Calculated properties

## Mn segregated to a substitutional site at the Σ5 (310)[001] STGB in fcc Cu, one Mn atom per 0.20 nm² of boundary, pulled along its normal at 0 K with the lateral lattice held, 40-site bicrystal 3.6 Å across at its narrowest with boundaries 12 Å apart, strain counted from the clean bicrystal's length, tension positive
DFT (PBEsol) results
remark: not fully relaxed
normal stress at 21% strain: 14.0 GPa